Calculated properties

According to LDA, Te substituting for Se in Mg4P2Se (space group P4/mmm) (1 in 4) has a density of states within about 0.4 eV of the Fermi level of 0.412 states/eV per atom. At the revPBE level, neutral Al on the Ti site in TiV3Al2C2 (space group P3m1) (32-atom supercell) shows a density of states within about 0.4 eV of the Fermi level of 0.495 states/eV per atom. According to PBEsol, Li2MnFeO4 (space group Pmm2) has a density of states within about 0.4 eV of the Fermi level of 0.452 states/eV per atom, a spin polarisation near the Fermi level of -62.02 % and a largest spin moment on one atom of 2.687 μB. According to r2SCAN, GeSi3C3Sn (space group P3m1) has a density of states within about 0.4 eV of the Fermi level of 0.096 states/eV per atom. According to r2SCAN, an O-on-C substitution (next to 6 Ta) in Ta3Hf2C5 (space group I4/mmm) (dopant: O, 10%) has a density of states within about 0.4 eV of the Fermi level of 0.306 states/eV per atom. At the GFN1-xTB (tight binding) level, neutral Ti on the Mo site in TiMoS2Se2 (space group P3m1) (24-atom supercell) (remark: doubtful: it relaxed to a cell whose proportions differ from the given one's by over 8%) shows a density of states within about 0.4 eV of the Fermi level of 0.757 states/eV per atom. At the PBE level, a neutral Al monovacancy in B2 FeAl (32-atom supercell) shows a density of states within about 0.4 eV of the Fermi level of 0.912 states/eV per atom, a spin polarisation near the Fermi level of -33.74 %, a net spin moment of the cell of 12.36 μB and a largest spin moment on one atom of 1.738 μB. At the optB88-vdW level, a Pb-on-Nb substitution in TaNb2C3 (space group P-3m1) (1 out of 8) shows a density of states within about 0.4 eV of the Fermi level of 0.353 states/eV per atom. According to r2SCAN, Ta3NbC4 (space group P-6m2) (remark: doubtful) has a density of states within about 0.4 eV of the Fermi level of 0.379 states/eV per atom. According to LDA, a Sn-on-Al substitution in Zr5Al2C3 (space group R-3m) (dopant: Sn, 16.7%) has a density of states within about 0.4 eV of the Fermi level of 0.320 states/eV per atom. At the PBE level, a Ga-on-Si substitution in WSiC2 (space group R3m) (dopant: Ga, 25%) shows a density of states within about 0.4 eV of the Fermi level of 0.335 states/eV per atom. At the PBE level, Li4Sr (space group P6_3/mmc) shows a density of states within about 0.4 eV of the Fermi level of 0.638 states/eV per atom. At the r2SCAN level, a Co-on-Fe substitution (4-fold site) in Fe3O4 (space group I4_1/amd) (1 out of 12) shows a density of states within about 0.4 eV of the Fermi level of 0.434 states/eV per atom, a spin polarisation near the Fermi level of -70.22 %, a net spin moment of the cell of 19 μB and a largest spin moment on one atom of 3.870 μB. According to PBEsol, a neutral Cr monovacancy in TiCrC2 (space group R-3m) (28-atom supercell) has a density of states within about 0.4 eV of the Fermi level of 0.491 states/eV per atom. According to LAK, B4N2AsP (space group P1) has a density of states within about 0.4 eV of the Fermi level of 0.099 states/eV per atom. At the r2SCAN+D3(BJ) level, an As-on-Se substitution (next to 3 Hf) in HfZrSe2Te2 (space group P3m1) (1 out of 8) shows a density of states within about 0.4 eV of the Fermi level of 0.187 states/eV per atom. According to PW91, a Pb-on-Ta substitution in TaNbC2 (space group P3m1) (1 out of 9) has a density of states within about 0.4 eV of the Fermi level of 0.568 states/eV per atom. According to LDA, Sn2SiGe7 (space group Cm) has a density of states within about 0.4 eV of the Fermi level of 0.051 states/eV per atom. According to PBEsol, ReAl6 (space group Cmcm) has a density of states within about 0.4 eV of the Fermi level of 0.253 states/eV per atom. At the vdW-DF level, L12 PdNi3 (space group Pm-3m) shows a density of states within about 0.4 eV of the Fermi level of 1.537 states/eV per atom, a spin polarisation near the Fermi level of -67.48 % and a largest spin moment on one atom of 0.696 μB. At the vdW-DF2 level, a Sr-on-Ba substitution in Ba2LaCu3O6 (space group P4/mmm) (1 out of 4) (remark: doubtful) shows a density of states within about 0.4 eV of the Fermi level of 0.289 states/eV per atom. According to PBE, a 2D form of TaMoS4 has a density of states within about 0.4 eV of the Fermi level of 0.424 states/eV per atom. At the PBEsol level, Pd substituting for Ni (next to 4 Ni and 8 Zn) in Ni5AuZn6 (space group Pmmm) (1 in 10) shows a density of states within about 0.4 eV of the Fermi level of 0.341 states/eV per atom. According to r2SCAN, neutral interstitial H in Zr2CSi (space group Pmc2_1) (32-atom supercell) has a density of states within about 0.4 eV of the Fermi level of 0.298 states/eV per atom. According to WC, a neutral vanadium monovacancy in TiVSi4 (space group P2/c) (24-atom supercell) has a density of states within about 0.4 eV of the Fermi level of 0.378 states/eV per atom. According to r2SCAN, a 2D form of TaS2 (remark: doubtful) has a density of states within about 0.4 eV of the Fermi level of 0.606 states/eV per atom. At the PBEsol level, SrLa3Si8 (space group C222) shows a density of states within about 0.4 eV of the Fermi level of 0.444 states/eV per atom. According to PBE, neutral Ti on the Sn site in Ti2CSn MAX phase (32-atom supercell) has a density of states within about 0.4 eV of the Fermi level of 0.575 states/eV per atom. According to BLYP, Zr5C2N3 (space group R-3m) has a density of states within about 0.4 eV of the Fermi level of 0.263 states/eV per atom. According to PBEsol, IrPtPd2Si4 (space group Pm) has a density of states within about 0.4 eV of the Fermi level of 0.230 states/eV per atom. According to PBE, P substituting for O in infinite-layer SrFeO2 (space group P4/mmm) (25% P) has a density of states within about 0.4 eV of the Fermi level of 0.531 states/eV per atom, a spin polarisation near the Fermi level of -35.32 %, a net spin moment of the cell of 5.656 μB and a largest spin moment on one atom of 2.547 μB. At the PBE level, the neutral vacancy in Ga-I (32-atom supercell) shows a density of states within about 0.4 eV of the Fermi level of 0.316 states/eV per atom.